{"compound": "CaZr2IrO8", "space_group": "Cmmm, orthorhombic", "method": "HSE06", "clamped-ion dielectric permittivity ε(∞)": 6.14, "index of refraction": 2.48, "optical anisotropy Δn": 0.295, "normal-incidence reflectance below the band gap": 0.181, "electronic polarisability [Å³ per formula unit]": 23.1}
{"compound": "C6H15NO8", "space_group": "P21", "method": "r²SCAN+rVV10 and r²SCAN", "vibrational frequency with the highest IR intensity [cm-1]": 1947, "integrated intensity of the strongest infrared absorption band [km/mol]": 3551, "total infrared intensity [km/mol]": 25766, "maximum polar-mode LO frequency ωLO [cm-1]": 3433}
{"compound": "Lu2Cu(SO4)2(TeO3)2", "space_group": "P-1, triclinic", "system": "T/K = 300", "method": "r²SCAN", "100 × F_cubic/F_harmonic at classical thermal displacements": 14, "percent of heat-carrying phonon scattering due to four-phonon processes": 17, "percentage of κ_lat carried by phonon coherences": 13}
{"compound": "K2LiVO4", "space_group": "C2/m", "method": "r²SCAN", "per cent change in a-axis length for a unit-cell volume change of 1 per cent": 0.54, "per cent change in b-axis length for a unit-cell volume change of 1 per cent": 0.17, "relative change in cell parameter c (%) for a relative volume change of 1%": 0.28}
{"compound": "CaC2O4", "space_group": "Pmna, orthorhombic", "system": "holes", "method": "r²SCAN+SOC", "remark": "The holes are so heavy that they may hop rather than move in bands, which the calculation assumes", "largest ratio of power factor to scattering time at 300 K [×10¹⁰ W/(m K² s)]": 3.9, "largest ratio of power factor to scattering time at 600 K [×10¹⁰ W/(m K² s)]": 2.8, "largest ratio of power factor to scattering time at 900 K [×10¹⁰ W/(m K² s)]": 2.3}
{"compound": "Y2Ru2O7", "space_group": "Fd-3m", "system": "at 300 K", "method": "r²SCAN", "phononic part of the thermal conductivity [W m⁻¹ K⁻¹]": 6.7, "isotope-pure lattice thermal conductivity (LTC) [W m⁻¹ K⁻¹]": 6.7, "lattice contribution to the thermal conductivity with 100 nm grains [W m⁻¹ K⁻¹]": 3.6, "thermal diffusivity of the lattice [mm²/s]": 2.5, "volumetric heat capacity at constant volume [MJ/(m³ K)]": 2.70, "heat-capacity-weighted anharmonic linewidth-to-frequency ratio in percent": 2.8}
{"compound": "BaYGe4N7", "space_group": "P6_3mc, hexagonal", "method": "HSE06", "clamped-ion dielectric permittivity ε(∞)": 5.21, "index of refraction": 2.28, "optical anisotropy Δn": 0.006, "normal-incidence reflectance below the band gap": 0.153, "electronic polarisability [Å³ per formula unit]": 24.5}
{"compound": "NbO", "space_group": "Pm-3m, cubic", "method": "r²SCAN", "Drude plasma frequency [eV]": 5.4, "r.m.s. band velocity at the Fermi level [×10⁶ m/s]": 0.63, "logarithmic average phonon frequency ω_log [meV]": 25, "λ-weighted rms phonon frequency √⟨ω²⟩ [meV]": 30, "EPC constant λ × second moment of the phonon energy ⟨ω²⟩ [meV²]": 480, "phonon energy ħω where cumulative λ(ω) reaches λ/2 [meV]": 22}